Simulation summary

1. AlAs2In3P2 (space group Fmm2): vdW-DF2 calculated band-gap energy 0.0 eV
2. Ca2Ga4SiZn3 (space group C222), Hg_Ga defect (site 2 of 3), on 1 of 12 sublattice sites: GGA-PBEsol D(E) averaged from about 0.4 eV below to about 0.4 eV above E_F 0.269 states/eV per atom
3. Mg2Sc2Ag3 (space group R-3m), (0001) surface, 14.2 Å film: GGA-PBEsol WF 3.7 eV
4. Ag3Pt5 (space group Amm2): r2SCAN meta-GGA D(E) averaged from about 0.4 eV below to about 0.4 eV above E_F 0.706 states/eV per atom